First-principles data

Formula; Space group; System; Functional; Remark; Result
diamond-cubic Ge; -; P interstitial, charge -1, defect conc. 1E20 cm-3, w/o free-carrier scattering; r2SCAN + T-matrix and Boltzmann transport; "this method missed its lab check on dopants that give free carriers; rough, as its electronic state depends on the k-points; rough, as an atom is too loosely held to be harmonic; sensitive to a small gap between the defect's levels"; "mean phonon-defect scattering rate from the force-constant change alone (0.5 THz) 0.056 ns⁻¹; mean phonon-defect scattering rate from the force-constant change alone (1 THz) 1.2 ns⁻¹; mean phonon-defect scattering rate from the force-constant change alone (1.5 THz) 32 ns⁻¹; mean phonon-defect scattering rate from the force-constant change alone (2 THz) 100 ns⁻¹; mean phonon-defect scattering rate from the force-constant change alone (3 THz) 72 ns⁻¹; mean phonon-defect scattering rate from the force-constant change alone (4 THz) 40 ns⁻¹"
4H-SiC; -; Nb substituting for Si, quasicubic silicon position in the 4H lattice, net charge -1, 2 unpaired e⁻, defect conc. 1 x 10^20 cm^-3, free-carrier scattering not included; PBEsol (partly with r2SCAN force constants) + T-matrix and Boltzmann transport; "the same calculation in r2SCAN missed its lab check on dopants that give free carriers; the defect's scattering is probably a little low; leaves out scattering by the defect's spin or reorientation; rough, as its electronic state depends on the k-points; sensitive to a small gap between the defect's levels"; "mean phonon-defect scattering rate from the force-constant change alone (2 THz) 0.30 ns⁻¹; mean phonon-defect scattering rate from the force-constant change alone (3 THz) 1.6 ns⁻¹; mean phonon-defect scattering rate from the force-constant change alone (4 THz) 6.4 ns⁻¹; mean phonon-defect scattering rate from the force-constant change alone (6 THz) 130 ns⁻¹; mean phonon-defect scattering rate from the force-constant change alone (8 THz) 120 ns⁻¹; mean phonon-defect scattering rate from the force-constant change alone (12 THz) 79 ns⁻¹"
ZnInGaO4; R3m; Cr substituting for In, 1×10²⁰ neutral defects per cm³, each with 3 unpaired electrons, host modeled as ordered; r2SCAN + T-matrix and Boltzmann transport; "this method missed its lab check; leaves out scattering by the defect's spin or reorientation; the real, disordered material conducts heat much less well"; "mean phonon-defect scattering rate from the force-constant change alone (0.5 THz) 0.0023 ns⁻¹; mean phonon-defect scattering rate from the force-constant change alone (1 THz) 0.036 ns⁻¹; mean phonon-defect scattering rate from the force-constant change alone (1.5 THz) 0.19 ns⁻¹; mean phonon-defect scattering rate from the force-constant change alone (3 THz) 21 ns⁻¹"
zinc blende GeSi; F-43m; C interstitial, ordered approximant, q = +1 defect with 1 unpaired e⁻, 1E20 defects/cc, free-carrier scattering not included; PBEsol (partly with r2SCAN force constants) + T-matrix and Boltzmann transport; "the same calculation in r2SCAN missed its lab check on dopants that give free carriers; leaves out scattering by the defect's spin or reorientation; from a small supercell, whose images affect the defect strongly; the real, disordered material conducts heat much less well"; "mean phonon-defect scattering rate from the force-constant change alone (0.5 THz) 0.058 ns⁻¹; mean phonon-defect scattering rate from the force-constant change alone (1 THz) 1.3 ns⁻¹; mean phonon-defect scattering rate from the force-constant change alone (1.5 THz) 28 ns⁻¹; mean phonon-defect scattering rate from the force-constant change alone (2 THz) 89 ns⁻¹; mean phonon-defect scattering rate from the force-constant change alone (3 THz) 66 ns⁻¹; mean phonon-defect scattering rate from the force-constant change alone (4 THz) 60 ns⁻¹"
α-Al2O3; R-3c; interstitial N, charge +3, no free-carrier scattering, 1e20 defects/cm³; PBEsol (partly with r2SCAN force constants) + T-matrix and Boltzmann transport; "the same calculation in r2SCAN missed its lab check on dopants that give free carriers; the defect's scattering is probably a little low"; "mean phonon-defect scattering rate from the force-constant change alone (2 THz) 1.8 ns⁻¹; mean phonon-defect scattering rate from the force-constant change alone (3 THz) 10 ns⁻¹; mean phonon-defect scattering rate from the force-constant change alone (4 THz) 40 ns⁻¹; mean phonon-defect scattering rate from the force-constant change alone (6 THz) 290 ns⁻¹; mean phonon-defect scattering rate from the force-constant change alone (8 THz) 260 ns⁻¹; mean phonon-defect scattering rate from the force-constant change alone (12 THz) 250 ns⁻¹"
zinc blende InP; -; As substituting for In, defect charge +1, spin moment 1 μ_B, 1×10²⁰ defects per cm³, phonon-electron scattering not included; HSE06 (partly with r2SCAN force constants) + T-matrix and Boltzmann transport; "the same calculation in r2SCAN missed its lab check on dopants that give free carriers; the defect's scattering is probably a little low; leaves out scattering by the defect's spin or reorientation; from a small supercell, whose images affect the defect strongly"; "mean phonon-defect scattering rate from the force-constant change alone (0.5 THz) 0.25 ns⁻¹; mean phonon-defect scattering rate from the force-constant change alone (1 THz) 6.7 ns⁻¹; mean phonon-defect scattering rate from the force-constant change alone (1.5 THz) 67 ns⁻¹; mean phonon-defect scattering rate from the force-constant change alone (2 THz) 46 ns⁻¹; mean phonon-defect scattering rate from the force-constant change alone (3 THz) 31 ns⁻¹"
zincite (ZnO); -; Pt substituting for Zn, defect charge -1, spin moment 1 μ_B, off-site Pt configuration, n_def = 1×10²⁰ cm⁻³, scattering by free carriers excluded; PBEsol (partly with r2SCAN force constants) + T-matrix and Boltzmann transport; "the same calculation in r2SCAN missed its lab check on dopants that give free carriers; the defect's scattering is probably a little low; leaves out scattering by the defect's spin or reorientation"; "mean phonon-defect scattering rate from the force-constant change alone (1.5 THz) 89 ns⁻¹; mean phonon-defect scattering rate from the force-constant change alone (2 THz) 38 ns⁻¹; mean phonon-defect scattering rate from the force-constant change alone (3 THz) 68 ns⁻¹; mean phonon-defect scattering rate from the force-constant change alone (4 THz) 64 ns⁻¹"
wurtzite GaN; P63mc; interstitial Fe, charge +1, 3 unpaired electrons, no free-carrier scattering, 1e20 defects/cm³; r2SCAN + T-matrix and Boltzmann transport; "this method missed its lab check on dopants that give free carriers; the defect's scattering is probably a little low; leaves out scattering by the defect's spin or reorientation"; "mean phonon-defect scattering rate from the force-constant change alone (1 THz) 0.12 ns⁻¹; mean phonon-defect scattering rate from the force-constant change alone (1.5 THz) 0.68 ns⁻¹; mean phonon-defect scattering rate from the force-constant change alone (2 THz) 2.6 ns⁻¹; mean phonon-defect scattering rate from the force-constant change alone (3 THz) 25 ns⁻¹; mean phonon-defect scattering rate from the force-constant change alone (4 THz) 120 ns⁻¹; mean phonon-defect scattering rate from the force-constant change alone (6 THz) 93 ns⁻¹"